Crystal & Theory & Remark & Total energy with respect to the body-centered cubic phase [meV per atom] \\
\hline
fcc potassium & SCAN & doubtful: it includes the strain energy of another functional's geometry & -2.58 \\